| Crystal | Space group | Functional | Excess of the least direct gap over the band gap by DD-r2SCANH [eV] |
|---|---|---|---|
| Zn2P2S6 | C2/m | DD-r2SCANH with spin-orbit coupling | 0.32 |
| Mg(PO2F2)2·2H2O | P-1 | DD-r2SCANH | 0.00 |
| Na2 Pt1 S2 | Cmc2₁ | DD-r2SCANH with spin-orbit coupling | 0.49 |
| Au2 Cl1 I1 | I4₁md | DD-r2SCANH with spin-orbit coupling | 0.00 |
| rhodium vanadate | I4₁md | DD-r2SCANH with spin-orbit coupling | 0.03 |
| Br1 Ca2 Cl4 Rb1 | I4/mcm | DD-r2SCANH with spin-orbit coupling | 0.00 |
| rubidium tetrafluoroborate | P4₂/nmc | DD-r2SCANH with spin-orbit coupling | 0.00 |
| LiZnN | F-43m | DD-r2SCANH with spin-orbit coupling | 0.00 |
| Be3 F12 Sc2 | P2₁3 | DD-r2SCANH | 0.00 |
| vacancy-ordered double perovskite Rb2HfCl6 | Fm-3m | DD-r2SCANH with spin-orbit coupling | 0.00 |
| ZnTe | P6422 | DD-r2SCANH with spin-orbit coupling | 0.03 |
| In1 Mg3 Na1 Te5 | C222₁ | DD-r2SCANH with spin-orbit coupling | 0.00 |